First-principles data

Mn<sub>5</sub>PtNi<sub>2</sub> in I4/mmm
functional: DFT-PBEsol
remark: doubtful
net magnetization: 0.8 μB/atom

CrMnCo<sub>4</sub>Al<sub>2</sub> in P4/mmm
functional: hybrid DFT (HSE06)
remark: doubtful: the cell isn't fully relaxed
net magnetization: 1.5 μB/atom